Computed values

V4MoMn (P-3m1) by r2SCAN meta-GGA => mean Mn spin moment together with the spin it induces in its surroundings 2.15 μB
UPtGe (Imm2, #44) by r2SCAN meta-GGA => U-site μ<sub>spin</sub> magnitude (incl. SOC) 2.09 μB
Rh5Pt (P4/mmm) by r2SCAN meta-GGA => ρλ along the worst axis 4.44 ×10⁻¹⁶ Ω m²
Mg<sub>3</sub>PtAg (Cmcm, #63) by r2SCAN meta-GGA => electronic DOS at the Fermi energy 0.31 per eV per atom
V2Co3Ir3 (Pmmm) by r2SCAN meta-GGA (remark: metallic, and in good metals electrons carry most of the heat) => bulk modulus divided by modulus of rigidity 1.52, longitudinal sound velocity 5.68 km s⁻¹, v<sub>t</sub> 3.37 km s⁻¹, average elastic wave velocity v<sub>m</sub> 3.73 km s⁻¹, θ<sub>D</sub> 478 K, κ<sub>min</sub> 1.3 W/m·K
Nb<sub>5</sub>Pt<sub>4</sub>Cu (P4/mmm, #123) by r2SCAN meta-GGA => DOS at the Fermi level (SOC included) 0.61 per eV per atom, cohesion energy calculated with SO coupling 6.16 eV/atom
LaYSe<sub>3</sub> (Pnma, #62) by r2SCAN+rVV10 => cell volume per atom 26.2 A^3/atom
NaCdAlCl<sub>6</sub> (P312, #149) by r2SCAN + spin-orbit coupling => SOC-induced valence-band spin splitting 12 meV, VB spin-splitting coefficient α 0.06 eV Å, spin splitting of the conduction band 0.00 meV
Mg<sub>3</sub>CuZn<sub>2</sub> (Cmmm, #65) by r2SCAN meta-GGA => imaginary part of the interband dielectric function at 3 eV 4.9, imaginary part of the interband dielectric function at 5 eV 2.1
Zn<sub>2</sub>MoO<sub>4</sub>(SeO<sub>3</sub>) (P2<sub>1</sub>, #4) by HSE06 hybrid DFT => calculated energy band gap 5.30 eV
BaRhPuO<sub>6</sub> (P-31c, #163) by r2SCAN shifted to the HSE06 gap => calculated absorption edge offset above E<sub>g</sub> 0.10 eV, optical absorption edge at 10 μm⁻¹ (direct transitions only) 1.89 eV, direct contribution to the absorption coefficient at 589 nm 16 per μm, theoretical maximum power conversion efficiency of a 0.5 μm thick solar cell from direct absorption 24.2 %
SrFeIrAs<sub>2</sub> (I-4m2, #119) by r2SCAN meta-GGA => cell volume per atom 19.9 A^3/atom